Calculated properties

With LDA (VWN), we obtain for the (111) surface of Cu (Fm-3m) (8.2 Å film) (remark: doubtful: it includes the strain energy of another functional's geometry) a surface energy of 1.81 J/m². Measurements on Cu (Fm-3m) find a mean surface energy of 1.73 J/m².

With HSE06@PBE, we obtain for the (001) surface of rutile SnO2 (P42/mnm) (4.8 Å film) an electron affinity of 5.60 eV. As measured, SnO2 (P42/mnm) has an electron affinity of 4.8 eV.

Calculations on a 2D slab of 4H-gallium selenide (number of layers: 2) with PBE0@PBE yield an electron affinity of 3.34 eV. In the lab, GaSe (phase not stated) shows an electron affinity of 3.35 eV.

Calculations on orthorhombic KNaMn2Fe2As4 (Cmm2) with SevenNet-0 (machine-learned potential) yield an energy of formation of -0.30 eV per atom.